| crystal | case | theory | remark | NQCC C_Q for Ga-71 [MHz] | quadrupolar asymmetry parameter η_Q |
|---|---|---|---|---|---|
| amorphous-phase InGaZnO4 | Ga atom (bonded to 4 O at 1.85 to 1.89 Å), non-defective cell, melt-quench realization 7 | r²SCAN | such values missed their lab check; a learned potential made the glass; the sign means little, as η is near 1 | -9.8 | 0.97 |